Calculations on ordered W0.4Mo0.6N (space group P-6m2, No. 187) with SCAN+rVV10 yield a D(E) averaged from about 0.4 eV below to about 0.4 eV above EF of 0.558 states/eV per atom.
Calculations on ScAuIn (space group P-6m2, No. 187) with r²SCAN yield a lattice parameter along the a axis of 4.674 Å, a c-axis length of 3.266 Å, a calculated density of 9.587 g/cm3, an average nearest-neighbor distance of 2.850 Å and a shortest interatomic distance of 2.698 Å.
Calculations on Ba3As2P (space group P-62m) with r²SCAN yield a lattice parameter along the a axis of 8.653 Å and a c-axis length of 6.539 Å.
With LDA, we obtain for Va(W)^{0} in V2WFe (space group Fm-3m, No. 225) (32-atom supercell, elemental reference states) an energy of formation of 1.75 eV.
Calculations on Vac(Ga)^{0} (7-fold site) in CaPdGa11 (space group P-1, No. 2) (26-atom supercell, elemental reference states) with PBEsol yield an energy of formation of 0.05 eV.
Calculations on TaAu5 (space group C2/m, No. 12) with PBEsol yield a calculated bandgap of 0.00 eV.
With rVV10, we obtain for a two-dimensional crystal of TiSnPtS6 (space group R3, No. 146) (1 monolayer) a mh* (harmonic average over directions) of 0.513 m₀.
With PBEsol, we obtain for TaFe (space group Pm-3m, No. 221) a volume of 13.9 Å³/atom.
Calculations on a neutral Ga vacancy (site 1 of 5) in Ga5AlN6 (space group Pm) (24-atom cell) with HSEsol (remark: doubtful) yield a calculated largest spacing between adjacent energy levels near the Fermi level of 0.821 eV.
With r²SCAN+rVV10, we obtain for ZrCuGa (space group Pnma, No. 62) a calculated bandgap of 0.00 eV.
With PBEsol, we obtain for the (11-20) LaPt2Ga surface (space group P63/mmc, No. 194) (10.9 Å thin film) a work function φ of 3.73 eV.
With PBEsol, we obtain for S(As) in BaMgAsH (space group P3m1, No. 156) (1 of 9 replaced) (remark: doubtful: it relaxed to a cell whose proportions differ from the given one's by over 8%) an energy of substitution of -0.22 eV.
With PBEsol, we obtain for Pd(Cu) in CaCu2O3 (space group Pmmn, No. 59) (1 of 16 replaced) a D(E) averaged from about 0.4 eV below to about 0.4 eV above EF of 0.280 states/eV per atom.
With HSE06, we obtain for the (100) ordered Cd0.5Zn0.5Se surface (space group Pmn21, No. 31) (6.2 Å thin film) a surface energy per unit area of 0.30 J m⁻².
Calculations on MgHfPt2Bi2 (space group I-42d, No. 122) with r²SCAN-L yield a calculated bandgap of 0.00 eV.
With PBEsol, we obtain for Vac(Cl)^{0} in AcOCl (space group P4/nmm, No. 129) (24 atoms/cell) a total magnetization of the cell of 0.999 μ_B and a maximum local spin moment of 0.030 μ_B.
Calculations on the (110) surface of RuIr4Co3 (space group P4/mmm) (9.3 Å film) with r²SCAN (remark: doubtful) yield a D(E) averaged from about 0.2 eV below to about 0.2 eV above EF of 0.973 states/eV per atom, a spin polarisation in the vicinity of the Fermi level of -24.04 % and a maximum local spin moment of 2.208 μ_B.
With optB88-vdW, we obtain for MoBiF6 (space group R-3, No. 148) a maximum local spin moment of 2.598 μ_B.
With r²SCAN, we obtain for BaSr8MgLa2 (space group Imm2) a mean Mg–neighbor distance (12 nearest neighbors) of 4.021 Å.
Calculations on Sn(In) (9-fold site) in LaPtIn3 (space group I4mm, No. 107) (1 of 15 replaced) with r²SCAN yield a D(E) averaged from about 0.4 eV below to about 0.4 eV above EF of 0.433 states/eV per atom.
Calculations on the (100) PtTe5 surface (space group P2/m, No. 10) (20.4 Å thin film) with SevenNet-l3i5 (machine-learned potential) yield a surface energy per unit area of 0.08 J m⁻².
Calculations on Rh2CoAl (space group Fm-3m, No. 225) with r²SCAN yield a net magnetization of 0.74 μB per atom.
With r²SCAN, we obtain for the (110) surface of Rh4NiIn5 (space group P4/mmm) (6.6 Å film) (remark: doubtful) a D(E) averaged from about 0.2 eV below to about 0.2 eV above EF of 0.521 states/eV per atom.
With PBEsol, we obtain for the (100) CaCuAl surface (space group I4/mmm, No. 139) (6.5 Å thin film) a calculated bandgap of 0.00 eV.